Computed values

* Y2Pt6B (Fm-3m): DFT-HSE06 (remark: doubtful: the cell is unstable against strain in DFT) c11 173.1 GPa, c12 196.1 GPa, c44 -117.4 GPa
* Mn₂MoN (P6̄m2): SevenNet-0 (machine-learned potential) c11 317.7 GPa, c12 344.4 GPa, c13 186.0 GPa, c33 358.1 GPa, c44 5.14 GPa
* PtLi₇ (Fm3̄m): SevenNet-l3i5 (machine-learned potential) c11 17.47 GPa, c12 19.72 GPa, c44 16.45 GPa
* TiGe (P4/mmm): DFT-PBEsol (remark: doubtful: the cell is unstable against strain in DFT) c11 215.2 GPa, c12 64.64 GPa, c13 97.77 GPa, c33 226.0 GPa, c44 34.67 GPa
* Ag₂NiAl₄ (R3̄m): PET-OMat-S (machine-learned potential) c11 132.2 GPa, c12 103.6 GPa, c13 70.21 GPa, c33 160.1 GPa, c44 15.46 GPa
* ScPd₂Cd (Fm3̄m): SevenNet-l3i5 (machine-learned potential) c11 115.8 GPa, c12 119.0 GPa, c44 36.88 GPa
* PtIn3 (I4/mmm): DFT-r2SCAN (remark: doubtful: the cell is unstable against strain in DFT) c11 82.39 GPa, c12 94.52 GPa, c13 67.92 GPa, c33 117.0 GPa, c44 -23.21 GPa
* Ti₂PdAg (Fm3̄m): DFT-PBEsol (remark: doubtful: the cell is unstable against strain in DFT) c11 128.6 GPa, c12 151.7 GPa, c44 37.68 GPa
* MoRu (Pm-3m): PET-OMat-S (machine-learned potential) (remark: doubtful: the cell is unstable against strain in DFT) c11 47.88 GPa, c12 351.6 GPa, c44 80.51 GPa
* Ni₃AgCu₂Sb₂ (R3m): MACE-MPA-0 (machine-learned potential) c11 169.6 GPa, c12 102.5 GPa, c13 81.43 GPa, c33 119.4 GPa, c44 1.00 GPa
* CaZnSSe (R3m): DFT-PBEsol (remark: doubtful: the cell is unstable against strain in DFT) c11 63.04 GPa, c12 38.20 GPa, c13 36.21 GPa, c33 88.36 GPa, c44 -5.48 GPa
* ReFeRhGe (F4̄3m): DFT-r2SCAN (remark: doubtful: the cell is unstable against strain in DFT) c11 224.2 GPa, c12 233.6 GPa, c44 68.32 GPa
* NaGaS₂ (I4̄2d), at the lattice parameters of AgGaS₂: DFT-r2SCAN c11 84.31 GPa, c12 63.43 GPa, c13 62.71 GPa, c33 66.95 GPa, c44 16.52 GPa
* Nb5MoPt4 (P4/mmm): SevenNet-l3i5 (machine-learned potential) c11 256.7 GPa, c12 262.5 GPa, c13 202.5 GPa, c33 357.2 GPa, c44 61.01 GPa
* Ni₂PdCuIn₂ (P3m1): MACE-MPA-0 (machine-learned potential) c11 194.1 GPa, c12 104.8 GPa, c13 78.13 GPa, c33 220.7 GPa, c44 22.43 GPa
* Ta₂Ag₃ (I4/mmm): MACE-MPA-0 (machine-learned potential) c11 224.6 GPa, c12 93.46 GPa, c13 103.7 GPa, c33 156.7 GPa, c44 58.92 GPa